Calculated properties

When AlFe2Si (Fm-3m) is calculated with r²SCAN, the volume is 10.7 Å³ per atom.

When As7Pa3Y4 (I4/mmm) is calculated with r²SCAN, the shear modulus is 58 GPa and the Young's modulus is 143 GPa.